We ran PET-OMAD-S (machine-learned potential) on AgTl3Mg4 (space group Im-3m, #229) and found that its formation energy per atom is -0.08 eV atom⁻¹.